V0.125Ge0.875O2 [P42/mnm, tetragonal], random alloy; r2SCAN+U; formation energy -2.0 eV/atom
Bi3InO6 [R-3, rhombohedral]; r²SCAN; formation energy -1.4 eV/atom
Ca2FeRhO6 [P-1, triclinic]; r²SCAN; formation energy -2.0 eV/atom
Cu2Hg0.75Fe0.25GeS4 [I-42m, tetragonal], random alloy; r²SCAN; formation energy -0.4 eV/atom
LiInCl4 [C2/m]; r2SCAN+rVV10; formation energy -1.7 eV/atom
La3Ir0.125Nb0.875O7 [Cmcm, orthorhombic], random alloy; r²SCAN; formation energy -3.5 eV/atom
Ir3Se8 [R-3]; r²SCAN; formation energy -0.4 eV/atom
CdSe0.75Te0.25 [P63mc, hexagonal], random alloy; r2SCAN+rVV10; formation energy -0.7 eV/atom
Nb4GaC3 [P63/mmc]; r²SCAN; formation energy -0.7 eV/atom
CrTeSe [C2/m, monoclinic]; r2SCAN+rVV10; formation energy -0.5 eV/atom
GdTi0.75Sc0.25O3 [Pnma, orthorhombic], random alloy; r2SCAN+U; formation energy -3.6 eV/atom
ScSiSe3 [R-3, rhombohedral]; r2SCAN+rVV10; formation energy -1.2 eV/atom
Y2Br5 [P21/m, monoclinic]; r2SCAN+rVV10; formation energy -2.1 eV/atom
BaSrIrGe [R3m, rhombohedral]; r2SCAN+rVV10; formation energy -0.5 eV/atom
C8H7CoN3O2S2 [P-1, triclinic]; r2SCAN+rVV10; formation energy -0.1 eV/atom
MgHg2Cd2Se5 [I-4m2, tetragonal]; r2SCAN+rVV10; formation energy -0.7 eV/atom
CaIn2P2 [P63/mmc, hexagonal]; r²SCAN; formation energy -0.8 eV/atom
Ba3CuRu2O9 [P21/m, monoclinic]; r²SCAN; formation energy -2.0 eV/atom
HfFe2Si2 [Pbcm, orthorhombic]; r²SCAN; formation energy -0.5 eV/atom
CuCr2O6 [P-1, triclinic]; r²SCAN; formation energy -1.6 eV/atom
Ga0.378Al0.622Sb [F-43m], random alloy; r2SCAN+rVV10; formation energy -0.2 eV/atom
Fe2Cl3F [C2/m, monoclinic]; r2SCAN+U+rVV10; formation energy -1.5 eV/atom
Ti2AlC0.25N0.75 [P63/mmc, hexagonal], random alloy; r²SCAN; formation energy -1.2 eV/atom
Al0.25Ir0.75F3 [R-3c, rhombohedral], random alloy; r²SCAN; formation energy -2.1 eV/atom